Calculated properties

beta-anhydrous magnesium chloride, two-dimensional crystal, 3-layer stack / DFT (r2SCAN) / calculated Eg: 6.45 eV [observed: bulk MgCl2 (R-3m): band gap 9.2 eV]